crystal; system; theory; energy cost of Cl₂ loss [eV per molecule]; relative mass loss Δm/m0 for the first Cl₂ release step [%]
vacancy-ordered double perovskite rubidium hexachloropalladate; species: Cl2; r2SCAN+rVV10; 1.81; 14.5